r2SCAN meta-GGA gives Nb3IrNi2 (space group P4/mmm, #123) a D_calc of 11.06 g/cc, an average nearest-neighbor distance of 2.716 Å, a unit-cell edge length a of 2.795 Å, a unit-cell parameter c of 11.30 Å and a ⟨dNN⟩ (Ni site, 12-fold coordination) of 2.735 Å.
r2SCAN meta-GGA gives CaSc2ZrO6 (space group R3, #146) (at 2.5 GPa) a relative volume variation of -1.512 %.
PET-OMat-S (machine-learned potential) predicts that B7N4As3 (space group I-4m2, #119) has a lowest ω_opt(Γ) (< 0 if imaginary) of 115.5 cm-1, an average lattice thermal conductivity at room temperature of 34.17 W/mK, a lattice thermal conductivity perpendicular to the c axis at room temperature of 44.78 W/mK and an orientation-averaged phonon thermal conductivity at room temperature for isotopically pure material of 34.88 W/mK.
r2SCAN+D3(BJ)-ATM gives YAlPAs (space group R3m) an electron band mass of 1.44 m0.